Calculated properties

compound, symmetry, case, method, result
In5GaS8, I-4, at 2 GPa, DFT-LDA, computed band gap 0.00 eV
ordered MgSe0.25Te0.75, "I-42m, no. 121", -0.8% biaxial strain parallel to (001), DFT (PBEsol), total (electronic + ionic) dielectric constant 7.8